According to DFT (LDA), W [Im-3m] has a density of states within about 0.2 eV of the Fermi level of 0.470 states/eV per atom, a mean Fermi velocity of 8.499 10⁵ m/s, a shear modulus (Hill average) of 161.4 GPa, a Young's modulus (Hill average) of 419.2 GPa, an elastic constant C11 of 580.2 GPa and an elastic constant C12 of 230.1 GPa. In experiments on W (Im-3m), the shear modulus is 151.4 GPa (single crystal), the Young's modulus is 400 GPa (bulk), the C11 is 501 GPa (cubic, single crystal, 293 K) and the C12 is 203 GPa (bcc, single crystal).
According to WC, α-tungsten trioxide [#129] (biaxially strained by +1.6% in the (001) plane, cell otherwise fixed) has a lowest optical phonon at the zone centre (negative if imaginary) of -221.4 cm⁻¹.
According to PBE+D3, rock salt silver chloride [#225] has a shear modulus (Hill average) of 9.11 GPa, a Young's modulus (Hill average) of 25.78 GPa, an elastic constant C11 of 69.17 GPa, an elastic constant C12 of 40.81 GPa and an elastic constant C44 of 6.73 GPa. As measured, AgCl (Fm-3m) has a shear modulus of 7.1 GPa, a Young's modulus of 20 GPa, a C11 of 59.2 GPa (rock-salt, single crystal, 300 K), a C12 of 36 GPa (single crystal, 298 K) and a C44 of 6.25 GPa (NaCl structure, single crystal, 298 K).
According to r²SCAN+D4, BiSbS3 [#5] (biaxial ε_∥ = +2%, (001) plane) has a theoretical band gap of 1.42 eV.
At the DFT (PBE) level, TiSnPb2O6 [#25] shows a density of 7.553 g/cm³, a mean distance to the nearest neighbour of 2.042 Å, a lattice constant a of 3.875 Å, a lattice constant b of 7.747 Å, a lattice constant c of 4.958 Å and a mean distance from the Sn site to its 5 nearest neighbours of 2.048 Å.
At the DFT (PBEsol) level, Sn5Ge4C [#160] shows a density of 5.741 g/cm³, a mean distance to the nearest neighbour of 2.474 Å, a lattice constant a of 4.150 Å, a lattice constant c of 52.13 Å and a mean distance from the C site to its 4 nearest neighbours of 2.390 Å.
According to DFT (r2SCAN), ordered AlP0.25As0.75 [#121] has a density of 3.395 g/cm³, a mean distance to the nearest neighbour of 2.410 Å, a lattice constant a of 5.625 Å, a lattice constant c of 11.25 Å and a mean distance from the Al site to its 4 nearest neighbours of 2.436 Å.
According to HSE06@PBE, ordered Ge0.25Si0.75O2 [#65] (biaxial ε_∥ = +0.5%, (001) plane) has a theoretical band gap of 5.86 eV.
According to DFT (PBEsol), Ni3Cu3Ge2 [R3m] (at 3 GPa) has a volume of 11.4 Å³ per atom.
According to DFT (LDA), selenium (Se) [#152] (under 1 GPa pressure) (remark: doubtful: it includes the strain energy of another functional's geometry) has an enthalpy relative to the P3221 structure of 0.08 meV/atom.
At the PBE+U level, Fe2Cr2Bi2O9 [#14] shows a lattice constant a of 6.098 Å, a lattice constant b of 8.523 Å, a lattice constant c of 8.080 Å and a β of the conventional cell of 90.10 °.
At the GFN1-xTB (tight binding) level, Ga3PAs2 [#8] (uniaxial strain ε = +2% along [010]) shows a lowest optical phonon at the zone centre (negative if imaginary) of 54.37 cm⁻¹.
At the DFT (LDA) level, Sc4C2Ge [#160] shows a density of states within about 0.2 eV of the Fermi level of 0.790 states/eV per atom.
According to GLLB-SC, CsCl-type CsAu [Pm-3m] (at 4 GPa) has a hole mass (harmonic mean over directions) of 0.186 m_e.
According to r²SCAN+D3(BJ), Pt2Sn2S7Se [#8] has a lattice constant a of 13.18 Å, a lattice constant b of 3.617 Å, a lattice constant c of 12.47 Å, a density of 5.937 g/cm³, a mean distance to the nearest neighbour of 2.453 Å and a β of the conventional cell of 118.8 °.
According to DFT (PBEsol), MgZnO2 [P3m1] (P3m1 order with 33% unlike pairs) has a density of 4.256 g/cm³, a mean distance to the nearest neighbour of 1.971 Å, a lattice constant a of 3.232 Å and a lattice constant c of 15.74 Å.
At the PET-OMAD-S (machine-learned potential) level, TaGe [#194] shows a volume of 21.3 Å³ per atom.
According to SevenNet-0 (machine-learned potential), ordered Sc0.5In0.5N [#12] has a volume of 12.3 Å³ per atom.
At the DFT (PBEsol) level, IrFe2OsTa4 [#166] (uniaxial strain ε = -1.2% along [0001]) shows a density of states within about 0.2 eV of the Fermi level of 0.828 states/eV per atom, a spin polarisation near the Fermi level of 27.99 %, a largest spin moment on one atom of 1.698 μB, an energy relative to the unstrained cell of 1.606 meV/atom and a uniaxial stress, positive in tension of -2.931 GPa.
According to DFT (PBEsol), W3Ni2Al4 [C222] has a density of states within about 0.2 eV of the Fermi level of 0.739 states/eV per atom.
According to PBEsol+D3(BJ), In3NP2 [#156] has a theoretical band gap of 0.00 eV.
According to WC, MoTi3S7Se [#156] (uniaxial strain ε = +2.4% along [11-20]) (remark: doubtful) has a density of states within about 0.4 eV of the Fermi level of 0.335 states/eV per atom.
According to MACE-MPA-0 (machine-learned potential), WGeSi [#43] has a volume of 14.2 Å³ per atom.
At the SCAN level, ordered Cd0.75Zn0.25S [#8] (uniaxial strain ε = +2.4% along [100]) shows a theoretical band gap of 1.56 eV.